DFT results

| compound | system | method | remark | adsorption energy (negative if bound) [eV] |
|---|---|---|---|---|
| AlH(CH3)2 adsorbate on Al/Ni-terminated NiAl(110) with a preadsorbed dmap density of 2.4 nm⁻² | 1.64 nm² cell, dmap: 1-dimethylamino-2-propoxide | RPBE//rev-vdW-DF2 | the same calculation in rev-vdW-DF2 missed its lab check on clean surfaces; the layer rearranges into a higher form than its reference, and a lower one may exist; an adsorbed state may be short-lived; the layer has a lower arrangement that the search missed | -0.48 |
| NO adsorbed on the MeCp-precovered Ru(0001) surface (1.9 MeCp/nm²) | surface cell area 1.59 nm² | r²SCAN+rVV10//rev-vdW-DF2 | the same calculation in rev-vdW-DF2 missed its lab check on clean surfaces | -3.05 |
| SiMe4 adsorbed on bare GaN(10-10) | molecular adsorption, coverage 1.01 nm⁻² | HSE06-D3//r²SCAN+rVV10 | not checked against measurements | -0.92 |
| Si(OEt)4 adsorbed on bare Al(111) | coverage 0.91 per nm², intact | rev-vdW-DF2 | the same calculation in r2SCAN+rVV10 missed its lab check | -0.93 |